With r2SCAN, we obtain for Zr₃Ag₅ in P4/mmm a rigidity modulus of 34.8 GPa, a Young's modulus of 93.8 GPa, a Poisson's ratio ν of 0.35, a theoretical density of 8.66 g cm⁻³, a B of 102 GPa and a Ranganathan–Ostoja-Starzewski anisotropy index of 3.0.
Calculations on C₂₀H₂₄N₂O₁₄Rb₂ in P-1 with r2SCAN+rVV10 yield a rigidity modulus of 6.8 GPa, a Young's modulus of 18.4 GPa, a Poisson's ratio ν of 0.35, a theoretical density of 1.92 g cm⁻³, a B of 17.7 GPa and a Ranganathan–Ostoja-Starzewski anisotropy index of 2.4.
Calculations on Sr₄Al₆O₁₂(SO₄) in I-43m with r2SCAN yield a rigidity modulus of 32.8 GPa, a Young's modulus of 87.4 GPa, a Poisson's ratio ν of 0.33, a theoretical density of 3.27 g cm⁻³, a B of 87.4 GPa and a Ranganathan–Ostoja-Starzewski anisotropy index of 0.58.
With r2SCAN, we obtain for Pd₂GaAl₈ in C2/m a rigidity modulus of 55.8 GPa, a Young's modulus of 142 GPa, a Poisson's ratio ν of 0.27, a theoretical density of 4.70 g cm⁻³, a B of 103 GPa and a Ranganathan–Ostoja-Starzewski anisotropy index of 0.26.